Simulation summary

r²SCAN + T-matrix run on ZnInGaO4 in R3m, F on O's site, ordered model, (1 Ga + 3 Zn)-coordinated O site, charge +1 (remark: not checked against measurements; the defect's scattering is probably a little low; a charged defect's resonance can depend on the cell's size; the real, disordered material conducts heat much less well) finished: f_res,min from the phonon scattering phase shifts, sharp or broad resonance = 2.3 THz
DD-PBE0 on HSE06 geometries run on wurtzite AlN in P63mc, Ge on Al's site next to S on N's site, charge +1, spin 1/2, about Cs symmetry, nucleus: Al with 4 N at 1.87 to 1.90 Å, 3.21 Å from the atom with the most spin, mean of 2 alike (remark: this charge is never the stable one; the isotropic part lacks core polarization) finished: ²⁷Al Fermi contact coupling A_iso = 13.1 MHz, axial part b of the aluminum-27 hyperfine interaction (A∥ = A_iso + 2b) = 1.38 MHz
DFT-r2SCAN run on cubic yttrium(III) oxide in Ia-3, interstitial Ag diffusion, path: the lowest for long-range travel, charge +1 (remark: a rival form or path lies close; not checked against measurements) finished: minimum eigenvalue of ΔPij = Pij(saddle) − ⟨Pij(ground state)⟩, averaged over orientations, P being the elastic dipole tensor (positive for expansion) = -6.8 eV, intermediate principal value of the saddle-point elastic dipole tensor relative to the orientation-averaged ground state (positive = expansive) = 4.3 eV, highest principal value of the activation elastic dipole tensor (saddle point minus orientation-averaged ground state, positive for expansion) = 7.1 eV
detailed balance with unit sticking on optB88-vdW//rev-vdW-DF2 run on adsorbed Al(C2H5)2I on the Al/Cu-terminated (001) facet of the η2 phase of CuAl (lattice parameters a > c > b) (remark: the same calculation in rev-vdW-DF2 missed its lab check on binding energies) finished: log10(kd/s⁻¹) for desorption at 200 °C = -2.4, log10(kd/s⁻¹) for desorption at 300 °C = 1.1, log10(kd/s⁻¹) for desorption at 400 °C = 3.6
DFT-r2SCAN run on wurtzite ZnO with 4.17% Mn on the cation sublattice, fully relaxed, single Zn46Mn2O48 SQS, single domain (remark: not checked against measurements; the gap is narrow, which makes responses unsure) finished: elastic modulus C11 = 207 GPa, elastic modulus C12 = 128 GPa, elastic modulus C13 = 113 GPa, elastic modulus C33 = 218 GPa, elastic modulus C44 = 37 GPa
DFT-HSE06 run on near-interface H interstitial in the o-HfO2(100)/a-SiO2 stack, 2.8 Å from interface 2 in a-SiO2, bonded to 1 O for q = +1 and to 1 Hf + 1 Si for q = -1 (remark: one site in one model; one charge is only metastable; its depth differs with its charge; this method missed its lab check; includes rebonding) finished: configuration coordinate displacement ΔQ for the +1/0 transition = 6.8 amu^½ Å
HSE06 on r²SCAN geometries run on amorphous In-Ga mixed oxide with a molar In-to-Ga ratio of 1:2, O atom (bonded to 3 Ga; 3.12 Å from the defect) at an O vacancy with one H 3.4 Å away (charge +1; as H on metal; the missing O was bonded to 1 In and 3 Ga; the metals nearest to the vacant site are Ga at 1.8 Å, Ga at 2.0 Å, Ga at 2.2 Å, In at 2.7 Å and Ga at 3.3 Å) (remark: such values missed their lab check; a learned potential made the glass) finished: C_Q (e²qQ/h) of ¹⁷O = 5.80 MHz
B3LYP-D4/C-PCM run on second transition state in the aqueous cleavage of the Si-O bond of SiF3-OGa(OH)2(H2O) (a cluster model of a silicate of Ga) by F⁻, 3 further explicit waters, etchant at 1 mol/L, associative path; at this point: H transfer finished: Si–O(leaving group) distance = 1.669 Å, modulus of the imaginary frequency ωi = 552 cm^-1
HSE06 + one-dimensional multiphonon theory run on argutite (germanium oxide), Mo on the Ge site (Mo_Ge), M_tot = 1 μ_B at q = +1, M_tot = 2 μ_B at q = 0 (remark: other routes probably dominate; depends on where the coupling is taken; such values missed their lab check badly, and real capture can be far faster) finished: direct multiphonon-emission cross section for valence-band hole capture at room temperature, q = 0 = 3.1e-23 cm², direct multiphonon-emission cross section for valence-band hole capture at 150 K, q = 0 = 2.7e-23 cm², direct multiphonon-emission cross section for valence-band hole capture at 450 K, q = 0 = 6.7e-23 cm², hole capture coefficient Cp at room temperature by direct multiphonon capture, initial charge state 0 = 3.2e-16 cm³/s, Ea(σp) near 300 K, q = 0 before capture = 0.03 eV
rev-vdW-DF2//r²SCAN+rVV10 run on I-covered Ni(111) (1.2 I atoms per nm² on the terrace), etch step *NiI + *I → NiI2(g) (the Ni is an adatom, and takes I from the terrace), surface unit cell of 0.83 nm² (remark: not checked against measurements) finished: Ea = 0.13 eV, activation energy of the reverse reaction, measured from the adsorbed products = 0.42 eV
DFT-PBEsol run on cubic zinc-blende GaN with 12.5% of the cations substituted by Sr and 12.5% by Sn, zero stress, one Ga36Sr6Sn6N48 special quasirandom structure (SQS) (remark: not checked against measurements) finished: lattice parameter a = 4.676 Å
transition-state theory with Eckart tunneling on r²SCAN-D4//ωB97X-D3(BJ) run on gas-phase reaction CoCp(CO)2 + SiF(OSiH3)3 → CoF(CO)2 + Si(OSiH3)3(cyclo[CHCHCHCHCH]), second reactant: a molecular model of a fluoride; surface modeled: silica (remark: not checked against measurements; another of the model's groups binds in the highest saddle, which may lie too low; needs a change of spin, so may be far slower; another path, which needs no crossing of spins, may set the rate) finished: common logarithm of the limiting high-pressure second-order rate constant in cm³/(molecule·s) at 100 °C via the triplet pathway = -45.5, common logarithm of the limiting high-pressure second-order rate constant in cm³/(molecule·s) at 200 °C via the triplet pathway = -39.1, common logarithm of the limiting high-pressure second-order rate constant in cm³/(molecule·s) at 300 °C via the triplet pathway = -35.0, common logarithm of the limiting high-pressure second-order rate constant in cm³/(molecule·s) at 400 °C via the triplet pathway = -32.1
HSE06 ΔSCF on r²SCAN+rVV10 geometries run on α-cristobalite SiO2(101) with 2.4 OSiMe3 and 2.4 OH per nm², C atom (in a molecule with no bond to the surface; bonded to 3 H and N; one of 4 alike) of intact adsorbed Mo(NtBu)2(NMe2)2, coverage 0.61 per nm² (remark: its lab check passed, but had no case like this; one of several forms of this termination) finished: C 1s BE (vs. E_vac of the adsorbate-free surface, one-point calibration to experiment) = 289.93 eV
PBE0-D3(BJ)//ωB97X-D3(BJ) run on gas-phase dissociative electron attachment e⁻ + LaCp2Br → LaCp2 + Br⁻ (remark: not checked against measurements) finished: 0 K thermochemical threshold energy = 1.45 eV
rev-vdW-DF2 run on reaction Si2H6* → 2 SiH3* on Rh(211) precovered with 1.7 hfac per nm², 1.78 nm² cell, hfac: hexafluoroacetylacetonate (remark: this method missed its lab check on clean surfaces' barriers; an adsorbed state may be short-lived; only a state on top of the layer, and a chemisorbed one may have been missed; it may split as it lands; the layer has a lower arrangement that the search missed; the layer rearranges into a higher form than its reference, and a lower one may exist; the search may have missed a lower arrangement of the layer; the path may rise further; only an estimate, as no saddle converged) finished: barrier height from the adsorbed reactant to the transition state = 0.28 eV
DFT-PBEsol run on Zn4/Ag(111), best structure from the search, no reaction with the substrate (remark: the same calculation in r2SCAN+rVV10 missed its lab check) finished: energy gain per atom on clustering of isolated adatoms (positive if clustering is favourable) = 0.14 eV, binding energy of one atom to the rest of the adsorbed cluster, relative to an isolated adatom (positive if bound) = 0.14 eV, energy per atom relative to the bulk metal = 0.33 eV, average energy per atom needed to remove all atoms of the cluster from the surface to vacuum as free atoms = 1.25 eV, fragmentation energy into adsorbed clusters of 2 and 2 atoms = 0.49 eV
harmonic transition-state theory on optB88-vdW//rev-vdW-DF2 run on CH2N* → HCN* + H* on Al/Cu-terminated θ-CuAl2(101) (remark: the same calculation in rev-vdW-DF2 missed its lab check on barriers) finished: log10 of the forward rate constant in s⁻¹ at 200 °C = 2.4, log10 of the forward rate constant in s⁻¹ at 300 °C = 4.3, log10 of the forward rate constant in s⁻¹ at 400 °C = 5.6, log10 of the reverse reaction rate per site in s⁻¹ at unit coverages and 300 °C = 7.0
PBEsol ΔSCF on r²SCAN+rVV10 geometries run on bare Cu(111) surface, N atom (bonded to 2 C and Si, and to Cu of the surface; one of 2 alike) of intact adsorbed SiMe(NMe2)3, adsorbate coverage of 1.14 per nm² (remark: its lab check passed, but had no case like this; the hole is probably overscreened in this small cell) finished: N 1s BE (vs. EF, one-point calibration to experiment) = 399.41 eV
ωB97M-V//r²SCAN+rVV10 run on acetic acid adsorbed on bare Si(111), with adatoms and rest atoms (2×2), coverage 0.65 per nm², reacted: 1 of its O on 1 Si, 1 of its C on 1 Si, inserted into a surface bond, and in the surface 1 Si-Si bond opened (remark: the same calculation in r2SCAN+rVV10 missed its lab check; other products may be lower) finished: energy change on reactive adsorption of the gas-phase molecule (negative if exothermic) = -1.65 eV
r²SCAN ΔSCF on r²SCAN+rVV10 geometries run on C-type (bixbyite) In2O3(111) without adsorbates, C atom (bonded to 3 H and Si; C-Si 1.86 Å) of intact adsorbed SiMe3(NMe2), adsorbate coverage of 0.56 per nm² (remark: not checked against measurements) finished: C 1s core-level shift relative to C bonded to 3 H and one Si in gas-phase SiMe3(NMe2) = -0.53 eV, C 1s BE shift (initial-state only, vs. C bound to 3 H and Si in TMSDMA gas) = 0.62 eV, final-state component of the C 1s CLS vs C bonded to 3 H and Si in Me3SiNMe2(g) = -1.15 eV
DFT-r2SCAN run on twofold-coordinated N with a dangling bond (bonded to two Si) near Si3N4/Al0.25Ga0.75N interfaces on polar Al0.25Ga0.75N faces, 5.5 Å into the amorphous Si3N4 from interface 1, the metal face, (0001), of Al0.25Ga0.75N against Si3N4, total charge 0, reaction: N• + H2 → N-H + H (remark: one path at one site in one model; not checked against measurements) finished: reaction energy referenced to isolated reactants, with the products fully separated = 0.03 eV
DFT (LDA) run on perovskite CaTiO3 with 1 Bi for Ca and 1 K for Ca in 8 formula units, lowest arrangement found, stress-free, space group Pm, pseudocubic axes a ≤ b ≤ c (remark: not checked against measurements; functionals give different space groups) finished: lattice parameter a = 3.775 Å, unit-cell edge length b = 3.812 Å, c-axis lattice constant = 3.830 Å, V/Z = 55.11 Å3
r²SCAN+rVV10 run on clean β-Ga2O3(010) surface, etch step *Ga + *OH + HCl(g) → *Ga-Cl + H2O(g) (HCl turning OH into H2O; once the site has reacted with 1 HCl), 1.37 nm² supercell (remark: not checked against measurements; includes a rearrangement after desorption; the surface is metastable, as it has a lower form) finished: desorption energy of the gas-phase product = 1.44 eV
transition-state theory on r²SCAN+rVV10 run on Ru adatom on monolayer WS2, biaxial tensile strain ε = 1.5%, single-adatom limit (remark: this method missed its lab check on barriers) finished: hopping rate per path in the easiest direction at 25 °C = 4.4e-05 s⁻¹, hopping rate per path in the easiest direction at 100 °C = 0.16 s⁻¹, hopping rate per path in the easiest direction at 250 °C = 1900 s⁻¹, hopping rate per path in the easiest direction at 400 °C = 350000 s⁻¹